First-principles data

Calculations on a bilayer of WSSe (Se-W-S from the bottom) on WSSe (S-W-Se from the bottom) midway between AbA BcB and AbA CaC stacking (at +4% biaxial strain, sites lettered from the bottom, anions in capitals) with LDA (remark: not checked against measurements) yield an energy relative to AbA BcB stacking of 19.83 meV per unit cell and an interlayer spacing between the facing atomic planes of 3.200 Å.

Calculations on gaseous MoCl4Br (name: bromotetrachloromolybdenum) with ωB97M-V//ωB97X-D3(BJ) (remark: not checked against measurements) yield an adiabatic electron affinity of 4.42 eV and an anion vertical detachment energy of 4.56 eV.

Calculations on a nearest-neighbor H_i–Ga_Sn pair in rutile SnO2 (charge +1, spin 1/2, about C1 symmetry, nucleus: Ga with 6 O at 1.88 to 2.25 Å, part of the defect, 2.25 Å from the atom with the most spin) with HSE yield a quadrupole coupling eQVzz/h of ⁶⁹Ga of 21.1 MHz, a field-gradient asymmetry η of 0.55, a net spin on the atom (in its Voronoi cell) of -0.005 electrons, a net s spin on the atom (in its PAW sphere) of -0.001 electrons, a net p spin on the atom (in its PAW sphere) of -0.003 electrons and a net d spin on the atom (in its PAW sphere) of -0.001 electrons.

With HSE06 on r2SCAN geometries, we obtain for the O atom (of those within 4 Å) whose 1s level changes most at an O vacancy (charge +2) in a-InGaZnO4 model prepared by cooling at 3 K/ps (remark: such values missed their lab check; a learned potential made the glass; some sites aren't minima in HSE06; some sites include a lasting rearrangement of the glass) a size of the quadrupole coupling C_Q of ¹⁷O (mean over the 3 sites where it's bonded to 3 In) of 5.91 MHz, a size of the quadrupole coupling C_Q of ¹⁷O (mean over the 4 sites where it's bonded to 1 In, 1 Ga and 1 Zn) of 4.50 MHz and a size of the quadrupole coupling C_Q of ¹⁷O (mean over the 4 sites where it's bonded to 1 In, 1 Ga and 2 Zn) of 2.75 MHz.

With harmonic transition-state theory on rev-vdW-DF2, we obtain for the reaction Al(acac)(CH3)* → Al(acac)* + CH3* on Rh(100) (acac: acetylacetonate) (remark: this method missed its lab check on barriers) a log10 of the forward rate constant in s⁻¹ (200 °C) of 5.1, a log10 of the forward rate constant in s⁻¹ (300 °C) of 6.3, a log10 of the forward rate constant in s⁻¹ (400 °C) of 7.2 and a log10 of the backward rate constant in s⁻¹ (300 °C, per site at unit coverages) of 8.6.

Calculations on an O atom (bonded to 2 In and 1 Ga; 2.70 Å from the defect) at interstitial H (charge -1; as H on metal; nearest metals In at 1.8 Å, In at 1.9 Å, In at 2.7 Å, In at 3.0 Å and Zn at 3.2 Å) in amorphous In-Ga-Zn-O (In:Ga:Zn = 3:2:1) with r²SCAN (remark: not checked against measurements; a learned potential made the glass; usually not the lowest form at this charge; without the cell's charged background, about 0.2 eV higher per unit of positive charge; with the core hole its sign may differ) yield an initial-state O 1s binding-energy shift (relative to its element's mean in the defect-free film) of -0.21 eV and an initial-state O 1s binding-energy shift (relative to the same atom without the defect) of -0.11 eV.

Calculations on one S atom replacing one Si atom 5.6 Å under the Si-terminated (021) face of ZrSi2 (c < a < b setting) with RPBE on rescaled rev-vdW-DF2 geometries (remark: the same calculation in rev-vdW-DF2 missed its lab check on pure metals) yield a substitution energy (S taken from gaseous H2S minus H2, Si returned to solid Si) of 0.61 eV.

With r2SCAN+rVV10, we obtain for the H-decorated V_O near the interface between amorphous Al2O3 and monolayer MoS2 (1.5 Å from interface 1 on the amorphous Al2O3 side) (remark: one site in one model; shallow levels aren't counted; the passivant doesn't stay bonded at the defect; includes a wider rearrangement of the stack; its depth differs with its charge) a stable charge with the Fermi level at the VBM of monolayer MoS2 of 3 e and a stable charge with the Fermi level at the CBM of monolayer MoS2 of 1 e.

Calculations on reacted atomic H (turned into CH4 (with CH3 from the slab, with no bond to the surface)) on silylated SiO2 (α-cristobalite, (101) face) with 2.4 –OSi(CH₃)₃ and 2.4 residual OH per nm² (surface coverage 0.61 nm⁻²) with r2SCAN on r2SCAN+rVV10 geometries (remark: one of several forms of this termination; other products may be lower) yield a shift of the vacuum level by the adsorbate (relative to the adsorbate-free surface) of -0.03 eV.

Calculations on Ta randomly substituted for Al in cubic RuAl (space group Pm-3m) (Al-site fraction 6%, overall site fraction 2.8/100, no phonons, direction-averaged) with PBEsol + Kubo-Greenwood yield a residual resistivity of 11.4 μΩ cm and a residual resistivity per defect concentration of 4.0 μΩ cm per % of sites.

Calculations on a surface O atom (bonded to 3 Zn, and to Ga of the adsorbate; 1.6 Å below the adsorbate-free surface's top heavy atom) beside reacted GaMe3 (split into C2H6Ga (on F and O) and CH3 (on Zn)) on fluorinated hexagonal (wurtzite) ZnO(10-10) with a surface F density of 11.9 nm⁻² (surface coverage 0.75 nm⁻²) with r2SCAN ΔSCF on r2SCAN+rVV10 geometries (remark: its lab check passed, but had no case like this; the surface is metastable, as it has a lower form; other products may be lower) yield a core-level O 1s binding energy (from the vacuum level of the adsorbate-free surface, calibrated to one measured line) of 537.48 eV, a core-level O 1s binding-energy shift (relative to the substrate's own line) of 0.31 eV, an initial-state part of the O 1s shift (relative to the substrate's own line) of 0.08 eV and a final-state (screening) part of the O 1s shift (relative to the substrate's own line) of 0.23 eV.

Calculations on C on Si's site next to Cl on C's site in 4H-SiC (space group P63mc) (on the hexagonal site of C and the quasi-cubic site of Si, net spin 1 μB at charge 0 and 0 μB at charge -1) with HSE (remark: the same atoms are lower as another defect; depends on the cell's size; such values missed their lab check) yield an emission width at 0 K (hole capture at charge -1) of 0.48 eV.